DFT results

hybrid DFT (HSE06) run on sapphire (aluminum oxide), Ge–Si complex (GeAl–SiAl), most favourable atomic arrangement for each defect charge (remark: not checked against measurements) finished: thermodynamic transition level ε(0/-2) relative to the valence band maximum at a hydrostatic volumetric strain of -1.5% = 6.863 eV, thermodynamic transition level ε(0/-2) relative to the valence band maximum at a hydrostatic volumetric strain of +1.5% = 6.491 eV, ε(0/-2) − E_VBM at -2% biaxial (001) strain = 7.026 eV, ε(0/-2) − E_VBM at +2% biaxial (001) strain = 6.114 eV, (0/-2) charge transition level above the VBM at -1% strain under uniaxial stress along [100], most favorable defect orientation = 6.737 eV, (0/-2) charge transition level above the VBM at +1% strain under uniaxial stress along [100], most favorable defect orientation = 6.579 eV
hybrid DFT (HSE06) run on silicon, Au–O complex (Au_Si–O_i), most favourable atomic arrangement for each defect charge finished: thermodynamic transition level ε(+1/0) relative to the valence band maximum at a hydrostatic volumetric strain of -1.5% = 0.302 eV, thermodynamic transition level ε(+1/0) relative to the valence band maximum at a hydrostatic volumetric strain of +1.5% = 0.300 eV, defect level (+1/0) above Ev with -2% biaxial strain in the (001) plane, in the energetically preferred orientation = 0.305 eV, defect level (+1/0) above Ev with +2% biaxial strain in the (001) plane, in the energetically preferred orientation = 0.155 eV, (+1/0) charge transition level above the VBM at -1% strain under uniaxial stress along [110], most favorable defect orientation = 0.294 eV, (+1/0) charge transition level above the VBM at +1% strain under uniaxial stress along [110], most favorable defect orientation = 0.272 eV
hybrid DFT (HSE06) run on aluminum nitride, Ga–Hf complex (GaAl–HfAl), most favourable atomic arrangement for each defect charge (remark: its two charges lie on unlike sites or axes; not checked against measurements) finished: thermodynamic transition level ε(0/-1) relative to the valence band maximum at a hydrostatic volumetric strain of -1.5% = 5.115 eV, thermodynamic transition level ε(0/-1) relative to the valence band maximum at a hydrostatic volumetric strain of +1.5% = 4.925 eV, ε(0/-1) − E_VBM at -2% biaxial (001) strain = 5.329 eV, (0/-1) charge transition level above the VBM at -1% strain under uniaxial stress along [100], most favorable defect orientation = 5.080 eV, (0/-1) charge transition level above the VBM at +1% strain under uniaxial stress along [100], most favorable defect orientation = 4.950 eV
hybrid DFT (HSE06) run on HfO2 (Pca21), Sc on Hf's site next to a vacancy of O, in its lowest form at each charge (remark: the supercell may bias an open shell's anisotropy; its two charges lie on unlike sites or axes; not checked against measurements) finished: thermodynamic transition level ε(0/-1) relative to the valence band maximum at a hydrostatic volumetric strain of -1.5% = 4.313 eV, thermodynamic transition level ε(0/-1) relative to the valence band maximum at a hydrostatic volumetric strain of +1.5% = 4.347 eV, ε(0/-1) − E_VBM at -2% biaxial (001) strain = 4.373 eV, ε(0/-1) − E_VBM at +2% biaxial (001) strain = 4.287 eV, defect level E(0/-1) − Ev, uniaxially stressed along [100] to -1% strain = 4.323 eV, defect level E(0/-1) − Ev, uniaxially stressed along [100] to +1% strain = 4.333 eV